Calculated properties

When W3MoSe2S6 [P-6m2] is calculated with r2SCAN with spin–orbit coupling, the magnitude of the valence-band spin splitting is 420 meV and the conduction band spin-splitting energy is 3 meV.
When CdInBr3 [Pnma] is calculated with r2SCAN with spin–orbit coupling, the magnitude of the valence-band spin splitting is 0.00 meV, the valence-band spin-splitting coefficient α is 0.00 eV Å, the conduction band spin-splitting energy is 0.00 meV and the spin-splitting parameter α of the conduction band is 0.00 eV Å.
When cesium auride oxide (Cs3AuO) [P6_3/mmc] is calculated with r2SCAN with spin–orbit coupling, the magnitude of the valence-band spin splitting is 0.00 meV, the valence-band spin-splitting coefficient α is 0.00 eV Å, the conduction band spin-splitting energy is 0.00 meV and the spin-splitting parameter α of the conduction band is 0.00 eV Å.
When Br6 K2 Pb1 Sn1 [R3] is calculated with r2SCAN with spin–orbit coupling, the magnitude of the valence-band spin splitting is 18 meV, the valence-band spin-splitting coefficient α is 0.48 eV Å, the conduction-band spin-orbit splitting ΔSO is 1.04 eV, the conduction band spin-splitting energy is 160 meV and the spin-splitting parameter α of the conduction band is 1.3 eV Å.